Simulation summary

Crystal & Space group & Case & Method & Remark & Result \\
\hline
InGaSeTe & - & sheet, two layers, turned 180°, Se over Te & PBE+D3(BJ) & - & bilayer E_bind per unit area 0.192 J/m2 \\
trigonal NbYBe2SiGe & P-3m1, No. 164 & 2 + 2 superlattice & PBE & - & D(E) averaged from about 0.4 eV below to about 0.4 eV above E_F 0.242 states/eV per atom \\
tetragonal InB2P2As & I-4m2, No. 119 & - & PBEsol & - & formation energy 0.03 eV atom⁻¹ \\
orthorhombic ordered AlAs0.5P0.5 & Pmmn, No. 59 & 2 + 2 superlattice & PET-OMAD-S (machine-learned potential) & - & volume 16.9 Å3/atom \\
trigonal ReTiS2Se2 & P3m1, No. 156 & - & r²SCAN+rVV10 & doubtful: it includes the strain energy of another functional's geometry & formation energy -0.79 eV atom⁻¹ \\
cubic AuLiMg2 & Fm-3m, No. 225 & 1 + 1 superlattice & MS2 & - & volume 17.4 Å3/atom \\
GaInSSe & - & two-dimensional structure, two layers, parallel, Se over a hollow & PBE+D3(BJ) & doubtful & E_vac − E_CBM 4.93 eV \\
ScAlN2 & P4/mmm & - & vdW-DF-cx & - & calculated band-gap energy 0.67 eV \\